Computed values

At the r2SCAN meta-GGA level, a Zn atom (bonded to 4 O; 2.26 Å from the defect) at an O vacancy holding one H (charge -1; as H on metal; the missing O was bonded to 1 In, 1 Ga and 2 Zn; nearest metals Zn at 1.7 Å, Ga at 2.0 Å, Zn at 2.3 Å, In at 2.5 Å and Zn at 3.2 Å) in low-density a-InGaZnO<sub>4</sub> model with ρ = 4.75 g·cm⁻³ (remark: such values missed their lab check; a learned potential made the glass; it may ionize in a larger cell; metals trap two of the electrons, and in HSE06 such forms are almost never as stable as charge +1) shows a quadrupole coupling C_Q of ⁶⁷Zn of 20.6 MHz and a field-gradient asymmetry η of 0.80.